Calculated properties

Formula  System  Theory  Remark  Enthalpy relative to the P63/mmc structure [meV/atom]
anti-NiAs-type NbN  1.5 GPa, relaxed from the NiAs prototype  hybrid DFT (HSE06)  doubtful: it includes the strain energy of another functional's geometry  -49.02